DFT results

When a neutral hydrogen interstitial (Hᵢ) in At1 N1 Th1 (P4/nmm) (24-atom cell, from the pure elements) is calculated with r2SCAN+rVV10 (remark: doubtful: it includes the strain energy of another functional's geometry), the ΔEf is 1.9 eV.

When a (0001)-oriented Ga1 Rh1 Zn2 surface (P6₃/mmc) (4.0 Å film) is calculated with DFT-PBEsol, the calculated E_gap is 0.0 eV.

When a (110)-oriented Cu1 Mo2 Ru1 surface (P4mm) (6.7 Å film) is calculated with DFT (LDA), the work function Φ is 5.3 eV.

We ran PET-OMat-S (machine-learned potential) on C2 Cr3 Nb2 (C2/m) and found that its Debye temperature from elastic constants is 570.1 K.

We ran DFT-r2SCAN on In2 O7 V2 (C2/m) and found that its largest single-site spin moment (m_max) is 0.836 Bohr magnetons.

When a (112̄0)-oriented Mg1 Mn1 O6 Sc2 surface (R3̄) (7.9 Å film) is calculated with HSEsol, the conduction band minimum below the vacuum level is 4.1 eV.

We ran PET-MAD-S 1.6 (machine-learned potential) on iridium incorporated on the tantalum sublattice (IrTa) in theta-TaN (P6̄m2) (1 in 18) and found that its ΔE_sub is 4.4 eV.

When a (101̄0)-oriented Ag1 Ca4 Pt3 surface (R3̄m) (7.1 Å film) is calculated with DFT-HSE06, the density of states within about 0.2 eV of the Fermi energy is 0.268 states/eV per atom.

We ran DFT-r2SCAN on a (100)-oriented Au1 Cu2 In4 surface (C2/m) (3.6 Å film) and found that its density of states within about 0.2 eV of the Fermi energy is 0.519 states/eV per atom.

We ran DFT (LDA) on a (100)-oriented Ru1 Y1 Zn2 surface (I4/mmm) (8.0 Å film) (remark: doubtful: it includes the strain energy of another functional's geometry) and found that its specific surface energy is 1.6 J/m².

When a (010)-oriented B2 Ca1 Rh2 surface (Fddd) (4.6 Å film) is calculated with DFT-r2SCAN, the density of states within about 0.2 eV of the Fermi energy is 0.409 states/eV per atom.

When As1 Co2 Sc5 (Fmmm) is calculated with DFT-r2SCAN, the density of states within about 0.4 eV of the Fermi energy is 0.952 states/eV per atom.